DFT results

Task: estimate the LAK on r²SCAN geometries result for an O atom (neighbours Zn at 1.87 Å (which has 3 O), Zn at 1.97 Å (4 O), In at 2.05 Å (6 O); 4.19 Å from the defect) at an O vacancy holding one H (charge 0; as H on metal; the missing O was bonded to 1 Ga and 2 Zn; nearest metals Ga at 1.8 Å, Zn at 2.1 Å, Zn at 2.7 Å, Zn at 2.8 Å and Zn at 3.7 Å) in amorphous In-Ga-Zn oxide (In:Ga:Zn = 1:1:2) (remark: not checked against measurements; a learned potential made the glass; it may ionize in a larger cell; this form is never the stable one in HSE06).
Answer: isotropic component of the ¹⁷O hyperfine tensor -61.8 MHz, principal ¹⁷O HFCC (smallest in magnitude) -51.0 MHz, intermediate-magnitude principal value of the ¹⁷O hyperfine tensor -51.2 MHz and largest-magnitude principal value of the ¹⁷O hyperfine tensor -83.1 MHz

Q: What does LAK on r²SCAN geometries give for an O atom (neighbours Ga at 1.81 Å (which has 3 O), Zn at 1.96 Å (4 O), In at 2.07 Å (5 O); 2.7 Å from the defect) at an O vacancy (charge +1; the missing O was bonded to 2 In, 1 Ga and 1 Zn; nearest metals Zn at 1.7 Å, Ga at 1.9 Å, In at 2.3 Å, In at 2.7 Å and Zn at 3.8 Å) in reduced-density amorphous InGaZnO4 (ρ = 5.53 g cm⁻³) (remark: not checked against measurements; a learned potential made the glass; this form is never the stable one in HSE06)?
A: The isotropic component of the ¹⁷O hyperfine tensor is -29.4 MHz, the principal ¹⁷O HFCC (smallest in magnitude) is -16.6 MHz, the intermediate-magnitude principal value of the ¹⁷O hyperfine tensor is -17.0 MHz and the largest-magnitude principal value of the ¹⁷O hyperfine tensor is -54.6 MHz.

Task: estimate the r²SCAN result for an O atom (neighbours Ga at 1.85 Å (which has 4 O), Ga at 1.92 Å (3 O), Ga at 1.92 Å (5 O); 3.23 Å from the defect) at an O vacancy (charge +1; the missing O was bonded to 2 Ga; nearest metals Ga at 1.7 Å, Ga at 1.9 Å, Ga at 3.0 Å, Ga at 3.5 Å and Ga at 3.6 Å) in Ga2O3 with an amorphous structure (remark: not checked against measurements; a learned potential made the glass; this form is never the stable one in HSE06).
Answer: isotropic component of the ¹⁷O hyperfine tensor -66.3 MHz, principal ¹⁷O HFCC (smallest in magnitude) -54.4 MHz, intermediate-magnitude principal value of the ¹⁷O hyperfine tensor -54.9 MHz and largest-magnitude principal value of the ¹⁷O hyperfine tensor -89.6 MHz

Q: What does HSE06 on r²SCAN geometries give for an O atom (neighbours Ga at 1.82 Å (which has 4 O), Ga at 1.84 Å (3 O), Zn at 2.03 Å (4 O); 3.14 Å from the defect) at an O vacancy holding one H (charge 0; as H on metal; the missing O was bonded to 3 Ga; nearest metals Ga at 1.6 Å, Ga at 1.9 Å, Ga at 2.1 Å, Ga at 3.6 Å and Ga at 3.6 Å) in amorphous Ga-Zn oxide (Ga:Zn = 2:1) (remark: not checked against measurements; a learned potential made the glass; this form is never the stable one in HSE06)?
A: The isotropic component of the ¹⁷O hyperfine tensor is -27.5 MHz, the principal ¹⁷O HFCC (smallest in magnitude) is -17.8 MHz, the intermediate-magnitude principal value of the ¹⁷O hyperfine tensor is -18.3 MHz and the largest-magnitude principal value of the ¹⁷O hyperfine tensor is -46.4 MHz.

Q: What does r²SCAN give for an O atom (neighbours In at 2.10 Å (which has 5 O), In at 2.12 Å (5 O), In at 2.15 Å (6 O); 2.96 Å from the defect) at an O vacancy (charge +1; the missing O was bonded to 3 In; nearest metals In at 1.9 Å, In at 2.0 Å, In at 2.1 Å, In at 3.5 Å and In at 3.8 Å) in amorphous InZnO_x (In/Zn = 5/1) (remark: not checked against measurements; a learned potential made the glass; it may ionize in a larger cell; this form is never the stable one in HSE06)?
A: The isotropic component of the ¹⁷O hyperfine tensor is -36.6 MHz, the principal ¹⁷O HFCC (smallest in magnitude) is -28.3 MHz, the intermediate-magnitude principal value of the ¹⁷O hyperfine tensor is -28.6 MHz and the largest-magnitude principal value of the ¹⁷O hyperfine tensor is -52.8 MHz.

Q: What does r²SCAN give for an O atom (neighbours Ga at 1.88 Å (which has 4 O), Ga at 1.88 Å (4 O), Ga at 1.92 Å (3 O); 2.96 Å from the defect) at an O vacancy holding one H (charge 0; as H on metal; the missing O was bonded to 2 Ga and 1 Zn; nearest metals Ga at 1.6 Å, Ga at 1.8 Å, Zn at 2.2 Å, Ga at 2.9 Å and Ga at 3.1 Å) in amorphous Ga-Zn oxide (Ga:Zn = 5:1) (remark: not checked against measurements; a learned potential made the glass; it may ionize in a larger cell; this form is never the stable one in HSE06)?
A: The isotropic component of the ¹⁷O hyperfine tensor is -62.9 MHz, the principal ¹⁷O HFCC (smallest in magnitude) is -51.1 MHz, the intermediate-magnitude principal value of the ¹⁷O hyperfine tensor is -51.3 MHz and the largest-magnitude principal value of the ¹⁷O hyperfine tensor is -86.1 MHz.